polar orthorhombic Hf0.5Zr0.5O2 (space group 29) with cation-site La at 12.5% and compensating O vacancies on 3.12% of the O sublattice, (111) film, 0% biaxial strain, one Hf14Zr14La4O62 SQS by r2SCAN+rVV10 -> mean polar displacement of the anions from their fluorite sites 0.221 Å
polar orthorhombic ZrO2 (space group 29) with cation-site Zn at 3.12% and compensating O vacancies on 1.56% of the O sublattice, (001) film, -2% biaxial strain, one Zr31ZnO63 SQS by r2SCAN+rVV10 -> mean polar displacement of the anions from their fluorite sites 0.292 Å